Simulation summary

| compound | system | method | remark | result |
|---|---|---|---|---|
| amorphous InGaZnO4 quenched at 270 K/ps | Zn atom (bonded to 4 O; 3.85 Å from the defect) at an O vacancy holding one H (charge +1; as H on metal; the missing O was bonded to 2 In and 1 Ga; nearest metals Ga at 1.5 Å, In at 2.2 Å, In at 2.7 Å, Ga at 3.5 Å and Ga at 3.6 Å) | LAK on r²SCAN geometries | such values missed their lab check; a learned potential made the glass; the sign means little, as η is near 1 | zinc-67 quadrupolar coupling C_Q 13.0 MHz |
| a-In–Ga–Zn–O with cation ratio In:Ga:Zn = 3:1:2 | Zn atom (bonded to 4 O at 1.90 to 2.03 Å), defect-free, quenched sample 1 | LAK on r²SCAN geometries | such values missed their lab check; a learned potential made the glass | zinc-67 quadrupolar coupling C_Q 35.7 MHz |
| a-InZnO (In:Zn = 1:3) | Zn atom (bonded to 4 O; 3.69 Å from the defect) at an O vacancy (charge +2; the missing O was bonded to 1 In and 3 Zn; nearest metals In at 2.1 Å, Zn at 2.3 Å, Zn at 2.7 Å, Zn at 3.1 Å and Zn at 3.2 Å) | HSE06 on r²SCAN geometries | such values missed their lab check; a learned potential made the glass | zinc-67 quadrupolar coupling C_Q 24.4 MHz |
| amorphous In-Ga-Zn oxide (In:Ga:Zn = 1:3:6) | Zn atom (bonded to 3 O and 1 H; to 4 O without the defect; 1.65 Å from the defect) at an O vacancy holding one H (charge -1; as H on metal; the missing O was bonded to 1 Ga and 2 Zn; nearest metals Ga at 1.5 Å, Zn at 1.7 Å, Zn at 1.8 Å, Zn at 2.7 Å and Ga at 3.3 Å) | DFT (r2SCAN) | such values missed their lab check; a learned potential made the glass; metals trap two of the electrons, and in HSE06 such forms are almost never as stable as charge +1 | zinc-67 quadrupolar coupling C_Q 18.4 MHz; electric field gradient asymmetry parameter 0.62 |
| amorphous In-Ga-Zn oxide (In:Ga:Zn = 1:2:1) | Zn atom (bonded to 4 O; to 5 O without the defect; 3.82 Å from the defect) at interstitial H (charge +1; as a hydroxyl; nearest metals Ga at 2.4 Å, Ga at 2.4 Å, Zn at 2.4 Å, Ga at 2.7 Å and Zn at 2.8 Å) | HSE06 on r²SCAN geometries | such values missed their lab check; a learned potential made the glass | zinc-67 quadrupolar coupling C_Q 23.8 MHz |
| amorphous In-Ga-Zn oxide (In:Ga:Zn = 1:1:4) | Zn atom (bonded to 5 O; to 4 O without the defect; 3.61 Å from the defect) at interstitial H (charge -1; as a hydroxyl; nearest metals Ga at 2.5 Å, Zn at 2.7 Å, In at 2.8 Å, Ga at 3.4 Å and Zn at 3.6 Å) | LAK on r²SCAN geometries | such values missed their lab check; a learned potential made the glass; metals trap two of the electrons, and in HSE06 such forms are almost never as stable as charge +1; includes a lasting rearrangement of the glass | zinc-67 quadrupolar coupling C_Q 28.0 MHz |
| a-In–Ga–Zn–O with cation ratio In:Ga:Zn = 5:1:6 | Zn atom (with a share of the trapped electrons; neighbours O at 1.91, 2.12 and 2.13 Å; nearest metal Zn at 2.39 Å; 4.11 Å from the defect) at interstitial H (charge -1; as a hydroxyl; nearest metals Zn at 2.3 Å, Zn at 2.4 Å, Zn at 2.8 Å, Zn at 2.8 Å and In at 2.8 Å) | DFT (r2SCAN) | such values missed their lab check; a learned potential made the glass; it may ionize in a larger cell; metals trap two of the electrons, and in HSE06 such forms are almost never as stable as charge +1; includes a lasting rearrangement of the glass | zinc-67 quadrupolar coupling C_Q -23.0 MHz; electric field gradient asymmetry parameter 0.30 |
| a-In–Ga–Zn–O with cation ratio In:Ga:Zn = 2:1:1 | Zn atom (bonded to 4 O at 1.90 to 2.16 Å), defect-free, quenched sample 5 | HSE06 on r²SCAN geometries | such values missed their lab check; a learned potential made the glass | zinc-67 quadrupolar coupling C_Q -27.2 MHz |